## SrSc6Bi3 (P4mm)
r²SCAN results
remark: the magnetic order is undecided
maximum local magnetic moment: 0.59 Bohr magnetons
Js: 0.00 T
abs((N_↑ − N_↓)/(N_↑ + N_↓)) at EF: 0.00 %
energy of the lowest non-ferromagnetic order relative to the ferromagnetic state: -4 meV per magnetic atom

## protactinium tin oxide (Pa₂SnO₂) (I4/mmm, tetragonal)
r²SCAN results
maximum local magnetic moment: 0.71 Bohr magnetons
Js: 0.24 T
abs((N_↑ − N_↓)/(N_↑ + N_↓)) at EF: 94 %
energy of the lowest non-ferromagnetic order relative to the ferromagnetic state: 26 meV per magnetic atom

## Ta2V4O9 (P-3c1)
r²SCAN results
maximum local magnetic moment: 2.04 Bohr magnetons
Js: 0.00 T
energy of the lowest non-ferromagnetic order relative to the ferromagnetic state: -258 meV per magnetic atom

## HfVCr (Imma)
r²SCAN results
maximum local magnetic moment: 2.03 Bohr magnetons
Js: 0.00 T
abs((N_↑ − N_↓)/(N_↑ + N_↓)) at EF: 0.00 %

## Tl₂Cu₂ZrTiTe₆ (C2/m, monoclinic)
r²SCAN results
remark: the magnetic order is undecided
maximum local magnetic moment: 0.22 Bohr magnetons
Js: 0.00 T
abs((N_↑ − N_↓)/(N_↑ + N_↓)) at EF: 0.00 %
energy of the lowest non-ferromagnetic order relative to the ferromagnetic state: -2 meV per magnetic atom

## Mn7Ni8Be (Pm-3m)
r²SCAN results
maximum local magnetic moment: 3.80 Bohr magnetons
Js: 2.05 T
abs((N_↑ − N_↓)/(N_↑ + N_↓)) at EF: 29 %
energy of the lowest non-ferromagnetic order relative to the ferromagnetic state: 42 meV per magnetic atom

## chromium silicide (Cr₃Si) (Pm3̄n, cubic)
r²SCAN results
maximum local magnetic moment: 1.01 Bohr magnetons
Js: 0.00 T
abs((N_↑ − N_↓)/(N_↑ + N_↓)) at EF: 0.00 %
energy of the lowest non-ferromagnetic order relative to the ferromagnetic state: -8 meV per magnetic atom

## scandium indium oxide (Sc₆In₂O) (P3̄m1, trigonal)
r²SCAN results
maximum local magnetic moment: 0.27 Bohr magnetons
Js: 0.23 T
abs((N_↑ − N_↓)/(N_↑ + N_↓)) at EF: 53 %
energy of the lowest non-ferromagnetic order relative to the ferromagnetic state: 15 meV per magnetic atom

## intermetallic VW₂Co (P4/mmm, tetragonal)
PBEsol results
maximum local magnetic moment: 1.15 Bohr magnetons
Js: 0.00 T
abs((N_↑ − N_↓)/(N_↑ + N_↓)) at EF: 0.00 %
energy of the lowest non-ferromagnetic order relative to the ferromagnetic state: -36 meV per magnetic atom

## Ni3Sn-type Ni₃In
r²SCAN results
maximum local magnetic moment: 0.43 Bohr magnetons
Js: 0.00 T
abs((N_↑ − N_↓)/(N_↑ + N_↓)) at EF: 0.00 %
energy of the lowest non-ferromagnetic order relative to the ferromagnetic state: -5 meV per magnetic atom

## WC-type TaC (P-6m2)
r²SCAN results
maximum local magnetic moment: 0.26 Bohr magnetons
Js: 0.33 T
abs((N_↑ − N_↓)/(N_↑ + N_↓)) at EF: 10 %

## manganese niobium nitride (MnNb₃N₃) (Pm3̄m, cubic)
r²SCAN results
maximum local magnetic moment: 3.60 Bohr magnetons
Js: 0.58 T
abs((N_↑ − N_↓)/(N_↑ + N_↓)) at EF: 12 %
energy of the lowest non-ferromagnetic order relative to the ferromagnetic state: 77 meV per magnetic atom

## intermetallic Ru₃ZnGaAl (P4mm, tetragonal)
r²SCAN results
maximum local magnetic moment: 0.58 Bohr magnetons
Js: 0.00 T
abs((N_↑ − N_↓)/(N_↑ + N_↓)) at EF: 0.00 %
energy of the lowest non-ferromagnetic order relative to the ferromagnetic state: -5 meV per magnetic atom

## titanium chromium germanide (Ti₂Cr₃Ge) (P6₃/mmc, hexagonal)
r²SCAN results
maximum local magnetic moment: 1.56 Bohr magnetons
Js: 0.00 T
abs((N_↑ − N_↓)/(N_↑ + N_↓)) at EF: 0.00 %
energy of the lowest non-ferromagnetic order relative to the ferromagnetic state: -10 meV per magnetic atom

## Mn2Fe3Be (P63/mmc)
r²SCAN results
remark: the magnetic order is undecided
maximum local magnetic moment: 3.68 Bohr magnetons
Js: 0.00 T
abs((N_↑ − N_↓)/(N_↑ + N_↓)) at EF: 0.00 %
energy of the lowest non-ferromagnetic order relative to the ferromagnetic state: -36 meV per magnetic atom

## Ti2ReCo (Fm-3m)
r²SCAN results
maximum local magnetic moment: 1.10 Bohr magnetons
Js: 0.00 T
abs((N_↑ − N_↓)/(N_↑ + N_↓)) at EF: 0.00 %
energy of the lowest non-ferromagnetic order relative to the ferromagnetic state: -26 meV per magnetic atom